Calculated properties

Crystal & Space group & Theory & Mixing energy relative to Hg$_4$SSeTe$_2$ and Zn$_4$SSeTe$_2$ in the I$\bar{4}$2m structure [meV atom⁻¹] \\
\hline
Zn$_3$HgSSeTe$_2$ & Cm & AM05 & 5.910 \\